optPBE-vdW predicts that Ca₃SiO (Imma, #74) (+2% (001) biaxial strain) has an E(ε) − E(0) of 6.557 meV/atom and a ⟨σ_∥⟩ (tension positive) of 2.512 GPa.
Tersoff (force field) predicts that ordered Ge₀.₇₅Si₀.₂₅ (P3m1, #156) ((0001) in-plane biaxial strain of +2%, no out-of-plane cell relaxation) has an E(ε) − E(0) of 10.83 meV/atom and a ⟨σ_∥⟩ (tension positive) of 3.785 GPa.
EAM (force field) predicts that TaMo₃ (Immm, #71) (+1.5% shear deformation between [010] and [001]) has an E(ε) − E(0) of 1.265 meV/atom and a shear stress σ_s of 1.674 GPa.
DFT (r2SCAN) gives CsTlIn₂I₄ (P2/m, #10) (-0.5% uniaxial strain parallel to [010]) an E(ε) − E(0) of 0.029 meV/atom and a uniaxial stress (+ tensile, − compressive) of -0.039 GPa.